crystal, symmetry, case, functional, lattice thermal conductivity κL [W/m-K], monoisotopic lattice thermal conductivity [W/m-K], polycrystalline lattice thermal conductivity (100 nm grain size) [W/m-K], lattice thermal diffusivity (D_lat) [mm²/s], heat capacity at constant volume (Cv) [MJ/(m³ K)], heat-capacity-weighted anharmonic linewidth-to-frequency ratio in percent
half-Heusler NiHfSi, -, at 600 K, r2SCAN meta-GGA, 14, 14, 5.6, 5.4, 2.54, 1.1
rhombohedral NiZnO2, "R-3m, #166", at 300 K, r²SCAN+U, 12, 12, 7.9, 3.3, 3.66, 3.5